(10-10)-oriented LaGaTeO6 surface in P312; r2SCAN; E_surf 1.18 J m⁻²
Na2Sr2N in P-3m1, (01-13) surface; r2SCAN; E_surf 0.34 J m⁻²
Y4MgAg3 in Im-3m; r2SCAN+rVV10; plasma frequency ωp along a 3.14 eV; b-axis plasma frequency 3.14 eV; ħω_p,c 3.14 eV; largest principal plasma frequency 3.14 eV
Hf3Sb2O9 in C2; r2SCAN; mass per unit volume 8.97 g/cm³; decomposition energy (negative if stable) 144 meV atom⁻¹; energy of cohesion 6.35 eV/atom
K2BaYSe3Br in P2_1/m; HSE06; calculated bandgap energy 2.83 eV
PaTcGe in Pnma; PBEsol; net spin moment 0.00 Bohr magnetons per atom
InSn2Te2Se in Imm2; r2SCAN; net spin moment 0.00 Bohr magnetons per atom
Ti3NbC4 in I4/mmm; r2SCAN; Allen–Dynes logarithmic average frequency 42.7 meV; clean-limit London penetration depth (r2SCAN) 46 nm; ξ_clean (r²SCAN) 660 nm; λ⟨ω²⟩ (r2SCAN) 1170 meV²
FeTa2O6 in P42/mnm; r2SCAN+U, with HSE06's ε∞; static dielectric constant ε0 32.2
BaTeF6 in P21/m; r2SCAN; mass per unit volume 5.06 g/cm³; decomposition energy (negative if stable) 24 meV atom⁻¹; energy of cohesion 4.20 eV/atom
BaYAlTiO6 in Cm; at 0 K, r2SCAN; maximum clamped Pockels coefficient r^S 17.84 pm/V; highest ratio of constant-strain n³r to relative permittivity along the field 4.20 pm/V; n³r^S in the optimum orientation 181.8 pm/V
Cd2Se3S in P2_1; r2SCAN+rVV10; Raman shift of the strongest line above 50 cm⁻¹ 277 1/cm; dS/dΩ of the strongest Raman line with ω > 50 cm⁻¹ 3096.2 10⁻⁹ per cm and steradian; Raman efficiency summed over all non-longitudinal modes above 50 cm⁻¹ 9288.8 10⁻⁹ per cm and steradian; fraction of the total integrated Raman intensity in the strongest peak 33 %; highest zone-centre vibrational wavenumber excluding the longitudinal-optical (LO) shift 380 1/cm
SiB4O8 in Pba2; DD-r2SCANH; calculated bandgap energy 11.58 eV
BaNiO3 in P6_3cm, temperature: 300; HSE06; c-axis lattice thermal conductivity at 300 K from the Boltzmann transport equation with HSE06 37.56 W/(m·K)
SmCuO3 in R-3c; r2SCAN+U (remark: 4f moments left out); net spin moment 0.00 Bohr magnetons per atom
LuAlO3 in Ia-3; r2SCAN; B0 179 GPa